DFT results

Compound	Symmetry	Case	Theory	Result
rhombohedral TlFeCl₆	R-3	all spins aligned parallel	LDA+U	largest spin moment on one atom 3.921 μB
orthorhombic CoIn₂	Fddd	5 GPa	DFT-r2SCAN	density of states within about 0.4 eV of the Fermi level 0.834 states/eV per atom
trigonal Ti₃Re₈Al	P3m1	(0001) in-plane biaxial strain of +1.5%	PET-OMat-S (machine-learned potential)	volume 16.6 Å³/atom
rhombohedral ZnPb₄Se₅	R-3m	-	DFT-PBEsol	volume 26.2 Å³/atom
tetragonal Ba₂CdSe₂F₂	P-4m2	+2.4% [100]/[001] shear strain	Hartree-Fock	onset of strong absorption (10 per μm) 9.713 eV; reflectance at 589 nm 6.857 %; refractive index at 589 nm 1.710; extinction coefficient at 589 nm 0.000; refractive index at 193 nm 1.847; extinction coefficient at 193 nm 0.000
rhombohedral Li₃TeS₃F	R3m	-	DFT-r2SCAN	hole mass (harmonic mean over directions) 1.092 m_e
monoclinic CdSbO₂F	P2₁/m	+2% [010] uniaxial strain	HSEsol	calculated band gap 3.00 eV
tetragonal AlMo	I4₁/amd	-	DFT-r2SCAN	density 6.854 g/cm³; mean distance to the nearest neighbour 2.684 Å; lattice constant a 4.382 Å; lattice constant c 6.203 Å; shortest distance from Mo to another atom 2.684 Å
rhombohedral PtCo₂Ge₄	R-3m	-	HISS	volume 14.5 Å³/atom
ZnGaAlS4	I-4	at 1 GPa	DFT-r2SCAN	change in volume -1.861 %
rhombohedral ordered In₀.₂Al₀.₈As₀.₈Sb₀.₂	R3m	-	DFT-r2SCAN	calculated band gap 1.01 eV
tetragonal GaSnBi	I4mm	-	DFT-r2SCAN	volume 25.8 Å³/atom
tetragonal Ni₉AlSn₂	P4/mmm	-	DFT-PBEsol	volume 11.9 Å³/atom
tetragonal ZrAgGe	P4/nmm	-	BLYP	volume 19.8 Å³/atom
cubic MgTaCo₂	Fm-3m	-	PET-OMat-S (machine-learned potential)	volume 13.7 Å³/atom
monoclinic ordered Mg₀.₂₅Zn₀.₇₅O	Pm	+0.75% [001] uniaxial strain	rigid-ion Morse (force field)	energy relative to the unstrained cell 0.197 meV/atom; uniaxial stress, positive in tension 0.719 GPa